r2SCAN+SOC gives Zn2YbAs2(11-20) (P-3m1) (d_slab = 4.1 Å) an E_vac − E_VBM of 3.44 eV.
DFT-PBEsol gives Be2MgN2(10-11) (P-3m1) (d_slab = 6.8 Å) an E_vac − E_VBM of 4.18 eV.
HSE03 gives the (001) surface of CaBi2O4 (C2/m) (18.3 Å film) an E_vac − E_VBM of 6.15 eV.
DFT-HSE06 predicts that the (101) surface of BeAg2I4 (I-42m) (5.6 Å film) has an E_vac − E_VBM of 6.67 eV.
DFT-HSE06 gives the (110) surface of Cu2HgGeSe2Te2 (Fmm2) (11.9 Å film) an E_vac − E_VBM of 4.98 eV.
DFT-HSE06 predicts that a (11-20)-cut slab of ordered Ba0.8Ca0.2Te (film thickness ~10 Å, {110}-oriented with respect to the parent cubic axes) has an E_vac − E_VBM of 4.51 eV.
r2SCAN+D3(BJ)-ATM predicts that a neutral v_{Se} center (next to 1 As) in a sheet of AsSe2 (30-atom simulation cell) (remark: doubtful) has an E_vac − E_VBM of 5.21 eV.
DFT-PBEsol gives the (11-20) surface of Al5P2As2Sb (R3m) (4.0 Å film) an E_vac − E_VBM of 5.68 eV.